{"compound": "monoclinic IGZO", "space_group": "P2/m, #10", "system": "vacancy–Sn complex (VGa–SnGa), Ga and Zn ordered in rows, charge -1, spin 1/2, about C1 symmetry, nucleus: Ga with 5 O at 1.85 to 2.21 Å, 1.88 Å from the atom with the most spin", "method": "DD-PBE0 on HSE06 geometries", "remark": "this charge is never the stable one; the isotropic part lacks core polarization", "A_iso(⁶⁹Ga) [MHz]": -90.8, "axial hyperfine coupling constant b of ⁶⁹Ga (with A∥ = a + 2b) [MHz]": -0.79}